* HgF [F-43m]: r²SCAN+D4 (remark: doubtful: it includes the strain energy of another functional's geometry) enthalpy of formation -0.89 eV atom⁻¹; vs experiment: Hg2F2 (I4/mmm): formation enthalpy = -485.34 kJ/mol (298 K)
* monoclinic Cd2 Hg1 Se2 Te1 [Cm]: DFT (PBEsol) enthalpy of formation -0.38 eV atom⁻¹
* BaSrAl4S4Se4 [C222]: MACE-MPA-0 (machine-learned potential) enthalpy of formation -1.38 eV atom⁻¹
* orthorhombic Al1 Hf2 Nb1 [Cmcm]: DFT (PBEsol) enthalpy of formation -0.22 eV atom⁻¹
* VPt2S2Se4 [P-3m1], spins ferromagnetic: r2SCAN meta-GGA (remark: doubtful: it includes the strain energy of another functional's geometry) enthalpy of formation -0.58 eV atom⁻¹
* LuAl2GaN4 [Cmmm]: HSE06 hybrid DFT enthalpy of formation -0.98 eV atom⁻¹
* SrPtP6 [C2/m]: AM05 enthalpy of formation -0.46 eV atom⁻¹
* hexagonal Mg7 Tl1 [P-6m2]: HSE06 hybrid DFT enthalpy of formation -0.03 eV atom⁻¹
* RuRh2Al3 [P4/mmm]: DFT (PBEsol) enthalpy of formation -0.95 eV atom⁻¹
* Zr2AuAl [I4/mmm]: DFT (PBEsol) enthalpy of formation -0.52 eV atom⁻¹
* monoclinic F12 Os1 Rb2 Ru1 [C2]: SevenNet-0 (machine-learned potential) enthalpy of formation -2.09 eV atom⁻¹
* trigonal C1 N2 Ti3 Zr3 [P31m]: r2SCAN meta-GGA enthalpy of formation -1.12 eV atom⁻¹
* ZnSnP2 [Aem2]: r2SCAN meta-GGA enthalpy of formation -0.24 eV atom⁻¹; vs experiment: ZnSnP2 (I-42d): formation enthalpy = -86.6 kJ/mol
* triclinic C5H4N2O3Se2 [P-1]: r²SCAN+D3(BJ) enthalpy of formation -0.36 eV atom⁻¹
* Y2CoCuO6 [R-3]: r2SCAN meta-GGA enthalpy of formation -2.40 eV atom⁻¹
* trigonal Ge1 Li9 Mg2 O3 [P-3m1]: HSE06 hybrid DFT (remark: doubtful: it includes the strain energy of another functional's geometry) enthalpy of formation -0.98 eV atom⁻¹
* rhombohedral Gd1 Hf1 N2 [R-3m]: DFT (PBEsol) enthalpy of formation -1.95 eV atom⁻¹
* cubic ordered Hf0.5Zr0.5W2 [F-43m]: DFT (PBEsol) enthalpy of formation -0.15 eV atom⁻¹
* BiVF6 [R-3]: r2SCAN meta-GGA enthalpy of formation -2.90 eV atom⁻¹
* orthorhombic ordered NaTa0.5Nb0.5O3 [Imm2]: AM05 (remark: doubtful: it includes the strain energy of another functional's geometry) enthalpy of formation -2.60 eV atom⁻¹
* triclinic ordered KInAs0.75P0.25 [P1]: MACE-MPA-0 (machine-learned potential) enthalpy of formation -0.42 eV atom⁻¹
* VSn2SSe5 [P3m1]: rev-vdW-DF2 enthalpy of formation -0.43 eV atom⁻¹
* monoclinic S4 Sc1 Ta1 [P2/m]: DFT-LDA enthalpy of formation -1.45 eV atom⁻¹
* tetragonal Li1 Rb1 S2 Zn1 [I-4m2]: DFT-LDA (remark: doubtful: it includes the strain energy of another functional's geometry) enthalpy of formation -1.25 eV atom⁻¹
* tetragonal Au2 Si2 U1 [I4/mmm]: DFT (PBEsol) enthalpy of formation -0.24 eV atom⁻¹
* triclinic C26H26Br2N2O3 [P-1]: HSE06+D3(BJ) (remark: doubtful: the cell isn't fully relaxed) enthalpy of formation -0.08 eV atom⁻¹
* SrSnS2 [R-3m]: mBEEF enthalpy of formation -1.33 eV atom⁻¹
* Co2PtGa3 [P4/mmm]: RPA@r²SCAN (remark: doubtful: it includes the strain energy of another functional's geometry) enthalpy of formation -0.34 eV atom⁻¹
* orthorhombic Ge4 Hf2 Ni4 Ti1 [Immm]: DFT-LDA (remark: doubtful: it includes the strain energy of another functional's geometry) enthalpy of formation -0.69 eV atom⁻¹
* orthorhombic F2 Rb1 Tl1 [Amm2]: optB88-vdW (remark: doubtful: it relaxed to a cell whose proportions differ from the given one's by over 8%) enthalpy of formation -2.43 eV atom⁻¹
* NbPbAs [P4/nmm]: LAK enthalpy of formation 0.32 eV atom⁻¹
* orthorhombic Hf1 Rh3 Zr2 [Immm]: BEEF-vdW (remark: doubtful: it includes the strain energy of another functional's geometry) enthalpy of formation -0.84 eV atom⁻¹